First-principles data

When the initial uptake of MoOF4 after the inhibitor bis(dimethylamino)dimethylsilane (100 Pa; a full layer wherever it stays) on bare Mo(110) versus amorphous Si3N4 with surface densities of 4.3 nm⁻² NH2 and 4.3 nm⁻² NH (precursor partial pressure 10 Pa) is calculated with transition-state theory on rev-vdW-DF2//r2SCAN+rVV10 (no better than guessing on published processes) (remark: this method missed its lab check on sticking probabilities; first steps on ideal surfaces, not a film's selectivity; one patch of a glass that a learned potential made; the slab has a lower form; this approach missed its lab check on selectivity; uptake on Mo(110) is rough), the lg of the substrate-to-substrate uptake rate ratio, Mo(110) divided by Si3N4, T = 250 °C is 0.0, the lg of the substrate-to-substrate uptake rate ratio, Mo(110) divided by Si3N4, T = 400 °C is 0.1 and the lg of the substrate-to-substrate uptake rate ratio, Mo(110) divided by Si3N4, T = 550 °C is 0.2.